Computed values

rev-vdW-DF2 predicts that Ir in place of one Co atom 0.7 Å below the Si-terminated CoSi2(111) surface has a height h of Ir above the top atoms of the bare surface of -0.52 Å, an off-site displacement of Ir of 0.17 Å, a r(Ir–nearest Si) of 2.41 Å, a Bader charge on Ir of -1.88 e and a maximum displacement of the host atoms of 0.20 Å. rev-vdW-DF2 predicts that Ir in place of one Cu atom in the top plane of the Cu(111) surface has a height h of Ir above the top atoms of the bare surface of -0.02 Å, an off-site displacement of Ir of 0.02 Å, a r(Ir–nearest Cu) of 2.55 Å, a Bader charge on Ir of -0.55 e and a maximum displacement of the host atoms of 0.05 Å. rev-vdW-DF2 predicts that Ir substituting for one Mo atom at a depth of 2.1 Å in Mo(110) has a height h of Ir above the top atoms of the bare surface of -2.15 Å, an off-site displacement of Ir of 0.02 Å, a r(Ir–nearest Mo) of 2.75 Å, a Bader charge on Ir of -1.15 e and a maximum displacement of the host atoms of 0.11 Å. rev-vdW-DF2 predicts that a single substitutional Ir impurity in the surface plane of W(110) has a height h of Ir above the top atoms of the bare surface of -0.08 Å, an off-site displacement of Ir of 0.08 Å, a r(Ir–nearest W) of 2.66 Å, a Bader charge on Ir of -1.10 e and a maximum displacement of the host atoms of 0.04 Å. rev-vdW-DF2 gives Ir in place of one Ni atom 4.2 Å below the Al/Ni-terminated NiAl(110) surface a height h of Ir above the top atoms of the bare surface of -4.14 Å, an off-site displacement of Ir of 0.02 Å, a r(Ir–nearest Al) of 2.54 Å, a r(Ir–nearest Ni) of 2.86 Å, a Bader charge on Ir of -3.09 e and a maximum displacement of the host atoms of 0.08 Å. rev-vdW-DF2 gives the Si-terminated C54-TiSi2(111) surface with one Si atom at 4.4 Å depth replaced by Ir (axes a < b < c) (remark: the clean surface is partly reconstructed) a height h of Ir above the top atoms of the bare surface of -3.97 Å, an off-site displacement of Ir of 0.51 Å, a r(Ir–nearest Si) of 2.42 Å, a r(Ir–nearest Ti) of 2.57 Å, a Bader charge on Ir of -1.54 e and a maximum displacement of the host atoms of 0.30 Å. rev-vdW-DF2 predicts that the Ir_Ni defect 0.3 Å beneath the Ni/Si-terminated (111) surface of NiSi (axes b < a < c) has a height h of Ir above the top atoms of the bare surface of -0.20 Å, an off-site displacement of Ir of 0.08 Å, a r(Ir–nearest Si) of 2.31 Å, a r(Ir–nearest Ni) of 2.69 Å, a Bader charge on Ir of -1.50 e and a maximum displacement of the host atoms of 0.14 Å.